Simulation summary

Crystal	Case	Method	Remark	Result
gaseous MgH2⁺	doublet, in loosely held pieces, cation of: magnesium dihydride	ωB97X-D3(BJ)	-	minimum Mg-H distance 2.485 Å; ∠H–Mg–H 17 degrees
SiO2 on (001) silicon	Si dangling bond (backed by three Si, a model of the Pb1 centre) near the interface, 0.6 Å into the Si from interface 2, total charge 0, reaction: Si• + H2 → Si-H + H	r2SCAN+rVV10 + transition-state theory with a kT/h prefactor	one path at one site in one model; the same calculation in HSE06 missed its lab check	order of magnitude, log10(k/s⁻¹), of the forward rate with zero-point vibrational energy correction at 125 °C 1.7; order of magnitude, log10(k/s⁻¹), of the forward rate with zero-point vibrational energy correction at 400 °C 6.5